| formula | space group | system | functional | remark | result | experiment |
|---|---|---|---|---|---|---|
| β-cristobalite silica | I-42d, no. 122 | +2.25% shear deformation between [100] and [001] | HSE06 | doubtful | harmonic average of the effective mass of holes over crystal directions 2.450 m₀ | - |
| Fr2PdF6 | Fm-3m, no. 225 | - | PET-MAD-S 1.6 (machine-learned potential) | - | atomic volume 20.3 Å^3/atom | - |
| InB6N4As3 | Imm2, no. 44 | - | PET-OMat-S (machine-learned potential) | without LO-TO splitting | highest phonon wavenumber at q = 0 (without LO–TO splitting) 876 cm-1 | - |
| ZrSi5N8 | I-4, no. 82 | - | PET-OMAD-S (machine-learned potential) | - | lowest optical phonon frequency at Γ (imaginary shown as negative) 71.28 cm-1 | - |
| MnPtZn2 | I4/mmm, no. 139 | P = 3 GPa | PBEsol+SOC | - | total magnetic moment per atom 0.92 μ_B/atom | - |
| Sc3Al3WO12 | R3, no. 146 | - | HSE06 | - | E_form -3.11 eV per atom | - |
| PtTaF6 | Fm-3m | - | rMS-RPBEl | - | density of states within about 0.2 eV of the Fermi energy 0.989 states/eV per atom | - |
| Pt2NiGa | P4/mmm, no. 123 | - | MS-B86bl | - | E_form -0.50 eV per atom | - |
| Ni2In-type SrF2 | P63/mmc | - | r2SCAN-L | - | E_onset (α = 10 μm⁻¹) 7.829 eV; R(589 nm) 5.094 %; optical constant n at 589 nm 1.583; absorption index k at 589 nm 0.000; optical constant n at 193 nm 1.760; absorption index k at 193 nm 0.002 | SrF2 (Fm-3m): refractive index = 1.44 |
| C6H4ClNO2 | P1, no. 1 | P = 2 GPa | HSE06+D3(BJ) | - | calculated direct band gap 4.398 eV | - |
| WSe2 | P-6m2 | - | TM | - | average electron effective mass 0.50 m₀ | - |
| Cd5Li4 | I4/mmm, no. 139 | - | r2SCAN | - | E_form -0.21 eV per atom | - |
| C34H44 | P-1 | at 1 GPa | HSE06+D3 | - | average electron effective mass 3.34 m₀ | - |
| tungsten trioxide | Pm-3m, no. 221 | P = 5 GPa | MS-B86bl | doubtful | average electron effective mass 0.24 m₀ | WO3 (P21/c) at ambient pressure: electron mass = 0.9 m_e (298 K, approximate value) |
| La2Rh3Cd | R-3m, no. 166 | - | HSE06 | - | atomic volume 20.2 Å^3/atom | - |
| AuPbSeF | P4/nmm | - | r2SCAN | - | calculated band gap Eg 0.75 eV | - |